Calculated properties

| compound | case | functional | remark | bond length O-Si [Å] | bond length O-Sb (to the adsorbate) [Å] |
|---|---|---|---|---|---|
| α-cristobalite SiO₂(101) surface with 4.9 single silanol groups per nm² | surface O atom (bonded to Si, and to Sb of the adsorbate; 0.3 Å below the adsorbate-free surface's top heavy atom) beside the adsorbed product of the step O-Sb(OEt)2* + H2O → O-Sb(OH)(OEt)* + EtOH (earlier: Sb(OEt)3 binds at O-H and loses OEt as EtOH), 0.61 nm⁻² coverage | r2SCAN+rVV10 | the product may have lower forms | 1.61 | 1.93 |